DFT results

| Compound | Space group | Method | Result |
|---|---|---|---|
| Ga₅AlAs₆ | Cm | PET-OMAD-S (machine-learned potential) | shear modulus (Hill average) 35.77 GPa; Young's modulus (Hill average) 90.95 GPa; Poisson's ratio (Hill average) 0.271; Vickers hardness (empirical estimate) 5.401 GPa; longitudinal speed of sound in a polycrystal 4.767 km/s; transverse speed of sound in a polycrystal 2.670 km/s |
| BaCaTi2O6 | Fm-3m | DFT (r2SCAN) | shear modulus (Hill average) 118.7 GPa; Young's modulus (Hill average) 293.9 GPa; elastic constant C11 339.3 GPa; elastic constant C12 111.5 GPa; elastic constant C44 121.9 GPa |
| GaInAsSb | P3m1 | PET-OMAD-S (machine-learned potential) | shear modulus (Hill average) 25.06 GPa; Young's modulus (Hill average) 64.54 GPa; elastic constant C11 85.83 GPa; elastic constant C12 37.63 GPa; elastic constant C13 26.17 GPa; elastic constant C33 104.1 GPa |
| SrCaSn2O6 | P4/mmm | SevenNet-0 (machine-learned potential) | shear modulus (Hill average) 78.57 GPa; Young's modulus (Hill average) 199.2 GPa; elastic constant C11 271.8 GPa; elastic constant C12 80.38 GPa; elastic constant C13 77.00 GPa; elastic constant C33 273.2 GPa |